DFT results

A-type La2O3, N-vacancy pair (N_O–V_O), charge 0, spin 1/2, on the O site with 6 La at a mean 2.73 Å and the O site with 4 La at a mean 2.39 Å, about Cs symmetry, nucleus: La with 6 O at 2.30 to 2.71 Å, 3.91 Å from the atom with the most spin, mean of 2 alike / HSE06 hybrid DFT (remark: the isotropic part lacks core polarization) / smallest-magnitude principal value of the HFC tensor A(¹³⁹La): 115 MHz / middle eigenvalue of the ¹³⁹La hyperfine interaction tensor (ordered by absolute value): 116 MHz / ¹³⁹La A-tensor principal component (largest in magnitude): 185 MHz
corundum (Al2O3), Cl-La pair (Cl_O–La_Al), charge 0, spin 1/2, about C1 symmetry, nucleus: La with 8 O at 2.16 to 2.81 Å and 1 Cl at 2.61 Å, part of the defect and with the most spin / HSE06 hybrid DFT (remark: this charge is never the stable one; the isotropic part lacks core polarization) / smallest-magnitude principal value of the HFC tensor A(¹³⁹La): 43.4 MHz / middle eigenvalue of the ¹³⁹La hyperfine interaction tensor (ordered by absolute value): 51.0 MHz / ¹³⁹La A-tensor principal component (largest in magnitude): 110 MHz